Simulation summary

formula	symmetry	system	theory	result	experiment
LiHS	Pmc2_1, #26	-	HSE06	calculated direct gap Eg,dir 4.677 eV; directionally averaged hole effective mass (harmonic mean) 0.925 m0	-
HgSe	Pnma, #62	-	v2-sregTM	calculated direct gap Eg,dir 1.688 eV	HgSe (F-43m): band gap = 0.0 eV (zero-gap material)
KBaP	F-43m, #216	biaxially strained by -2.4% in the (110) plane	HSE06	calculated direct gap Eg,dir 1.972 eV; strain energy per atom 6.485 meV per atom; mean in-plane stress σ∥ (positive = tensile) -1.158 GPa	-
CS2	P4_2/mnm, #136	under 3 GPa pressure	HSE12+SOC	calculated direct gap Eg,dir 3.510 eV	-